Simulation summary

| Formula | Symmetry | Functional | Result |
|---|---|---|---|
| ZnNaAs | P-6m2 | vdW-DF3-opt2 | atomic volume 22.4 Å^3/atom |
| ordered Ta0.75Nb0.25S2 | R-3m | HSE06+D3(BJ) | average DOS within approximately ±0.4 eV of the Fermi level 0.355 states/eV per atom |